Simulation summary

r2SCAN+D3(BJ) predicts that IrNi3Se8 (space group P-3m1, No. 164) has an enthalpy of formation of -0.35 eV atom⁻¹. hybrid DFT (HSE06) gives VCoSi (space group R-3m, No. 166) (remark: doubtful: it includes the strain energy of another functional's geometry) an enthalpy of formation of -0.04 eV atom⁻¹. WC predicts that Be2CdSe3 (space group Cc) (remark: doubtful: it includes the strain energy of another functional's geometry) has an enthalpy of formation of -0.69 eV atom⁻¹. hybrid DFT (HSE06) gives BaFeN3 (space group C2/m, No. 12) (remark: doubtful: it includes the strain energy of another functional's geometry) an enthalpy of formation of -0.14 eV atom⁻¹. r2SCAN+SOC gives Pd6Pt2ZnCd3 (space group I4mm, No. 107) an enthalpy of formation of -0.31 eV atom⁻¹. DFT (LDA) gives Y2C3N6 (space group C2/m, No. 12) (remark: doubtful: it includes the strain energy of another functional's geometry) an enthalpy of formation of -1.01 eV atom⁻¹. DFT (r2SCAN) predicts that InGa3AlP4Sb (space group Pm) has an enthalpy of formation of -0.42 eV atom⁻¹. DFT (r2SCAN) gives ScHfZrAl3 (space group Imm2, No. 44) an enthalpy of formation of -0.45 eV atom⁻¹.